{"formula": "indium gallium zinc oxide InGaZnO4", "sg": "R3m", "case": "cleavage fracture on (0001) planes, cation-ordered R3m structure", "xc": "DFT (r2SCAN)", "remark": "this method missed its lab check; a lower structure may be missing; may depend on the slab's thickness; leaves out plastic flow and lattice trapping", "K_Ic (Griffith) [MPa m^0.5]": 0.83}